First-principles data

formula	method	r(Si···I) of the scissile bond in the transition structure [Å]	TS imaginary mode frequency with a frozen slab (absolute value) [cm^-1]	q_ads(TS), net Bader charge [e]	zero-point vibrational energy correction to the forward reaction barrier [eV]
the reaction SiHI* → SiH* + I* on Si-terminated HfSi(210) (axes b < c < a)	rev-vdW-DF2	3.46	31	-0.83	-0.01